Calculated properties

DFT (LDA) predicts that SnAuNi2 (Fm-3m, #225) has an elastic stiffness constant C44 of 73.31 GPa and a Poisson's ratio νH in the Hill approximation of 0.425.
PET-OMat-S (machine-learned potential) gives ZnHf3 (P4/mmm, #123) an elastic stiffness constant C44 of 82.31 GPa, a Poisson's ratio νH in the Hill approximation of 0.280, a polycrystalline longitudinal elastic wave velocity vl of 3.812 km s⁻¹, an isotropic aggregate VS of 2.108 km s⁻¹ and a θD from elastic constants of 256.0 K.